Computed values

Ge1 O8 Zr3 in I-42m, no. 121 was studied in HSE06, where its theoretical least direct gap equals 5.93 eV.
As measured, CaTiO3 (Pnma) has a smallest direct gap of 3.5 eV (orthorhombic perovskite, Gamma-Gamma, approximate). perovskite calcium titanium trioxide in Pnma, no. 62 was studied in HSE06, where its theoretical least direct gap equals 3.92 eV.
ordered Mg0.5Hg0.5Se in I-42d, no. 122 was studied in HSE06, where its theoretical least direct gap equals 1.65 eV and its theoretical band gap with spin-orbit coupling equals 1.54 eV.
Ga2 Mg1 N4 Sn1 in I-42m, no. 121 was studied in HSE06, where its theoretical least direct gap equals 2.44 eV.
Al1 In1 Se3 in P61, no. 169 was studied in HSE06, where its theoretical least direct gap equals 2.72 eV and its theoretical band gap with spin-orbit coupling equals 2.58 eV.
Within HSE06, Bi1 Ge1 Te3 in P-31m, no. 162 is found to have a theoretical least direct gap of 0.83 eV.
Within HSE06, Bi1 Te3 Y1 in R3m, no. 160 is found to have a theoretical least direct gap of 1.45 eV.
Within r2SCAN, N2 Si1 in Pa-3, no. 205 is found to have a theoretical least direct gap of 6.37 eV.
Within HSE06, MgSnP2 in I-42d is found to have a theoretical least direct gap of 2.10 eV and a theoretical band gap with spin-orbit coupling of 2.09 eV.